{"formula": "Ga2(NH2)Cl4", "sg": "P1, No. 1", "xc": "HSE06", "calculated least direct gap [eV]": 4.96}
{"formula": "CsAsS2O8", "sg": "P1, No. 1", "xc": "HSE06", "calculated least direct gap [eV]": 6.41}
{"formula": "sodium gallium sulfide NaGaS2", "sg": "I-42d, No. 122", "xc": "r2SCAN", "calculated least direct gap [eV]": 3.28}
{"formula": "potassium strontium arsenide KSrAs", "sg": "Pnma, No. 62", "xc": "r2SCAN+rVV10", "calculated least direct gap [eV]": 1.74}